According to PET-OMat-S (machine-learned potential), monoclinic HfRu$_2$NiSi$_4$ (No. 6) has an average volume per atom of 15 A^3/atom.
According to DFT-PBE, monoclinic Pt$_3$NiGe$_2$Si$_2$ (No. 6) (under uniaxial strain of +3.6% in the [010] direction, other dimensions fixed) has a nearest-neighbor distance averaged over all atoms of 2.436 angstrom, a shortest Ni nearest-neighbour distance of 2.446 angstrom and a maximum first-shell Ni–neighbour separation r$_{max}$ of 3.027 angstrom.
At the SevenNet-l3i5 (machine-learned potential) level, monoclinic In$_2$GeSiO$_7$ (No. 8) (under uniaxial strain of +2% in the [010] direction, other dimensions fixed) shows an elastic strain energy of 2.947 meV/atom and a uniaxial stress (tension positive) of 3.622 GPa.
According to DFT-PBE, orthorhombic RhNi$_2$Au$_2$B$_2$ (No. 55) has a total magnetic moment per atom of 0.0 μB/atom.
At the DFT-PBE level, orthorhombic GaSBr (No. 59) (cell parameters taken from CrSBr) shows a conduction-band effective mass of 0.65 m0.
At the DFT-PBE level, monoclinic Pt$_2$IrNiSi$_4$ (No. 6) (+3% strain applied along the [001] axis) shows an a of 5.437 angstrom, a b of 3.465 angstrom, a lattice constant c of 6.180 angstrom, a density of 10.75 g/cc, a nearest-neighbor distance averaged over all atoms of 2.405 angstrom and a shortest Ni nearest-neighbour distance of 2.383 angstrom.
At the DFT-PBEsol level, tetragonal MnHg$_2$S$_3$ (No. 119) (+0.5% isotropic strain within the (100) plane) shows a lattice constant c of 17.28 angstrom, a density of 6.540 g/cc, a nearest-neighbor distance averaged over all atoms of 2.445 angstrom, a shortest Mn nearest-neighbour distance of 2.354 angstrom, a maximum first-shell Mn–neighbour separation r$_{max}$ of 2.356 angstrom and a strain component in the direction normal to (100) of -0.559 %.
Experimentally, Ti (phase not stated) has a Debye temperature of 420 K (low temperature limit). According to DFT (r2SCAN), Ti (Im-3m) has a Θ$_D$ (elastic) of 215.1 K.
At the PET-OMAD-S (machine-learned potential) level, Cs2CuAlI6 (P4/mmm) shows an average volume per atom of 36 A^3/atom.
At the DFT-PBEsol level, trigonal Sc$_3$InGa$_2$N$_6$ (No. 156) (-3.6% isotropic strain within the (0001) plane) shows a softest optical mode frequency at q = 0 (negative if unstable) of 79.87 1/cm.
At the HSEsol level, orthorhombic RbScOSe (No. 25) shows a calculated smallest valence-to-conduction band gap at the same k-point of 1.334 eV.
At the DFT-PBEsol level, MnCuB8 (C2/m) (at 3 GPa) shows a maximum first-shell Cu–neighbour separation r$_{max}$ of 2.328 angstrom and a dilatation ΔV/V of -1.320 %.
At the DFT-PBEsol level, LaH2F (P6/mmm) (-1% uniaxial strain along [11-20]) (remark: without LO-TO splitting) shows a highest-frequency Γ mode without LO–TO splitting of 1144 1/cm.
According to GFN1-xTB (tight binding), trigonal PbSi$_3$C$_2$Ge$_2$ (No. 156) has an average volume per atom of 17 A^3/atom.
According to DFT (r2SCAN), monoclinic Ge$_2$ZrTiO$_8$ (No. 3) (+0.75% isotropic strain within the (001) plane) (remark: doubtful) has a direction-averaged hole mass m$_h$ (harmonic mean) of 2.852 m0.
According to DFT-PBEsol, In2GaAlS6 (P-6m2) has an E$_f$ of -0.7 eV atom⁻¹.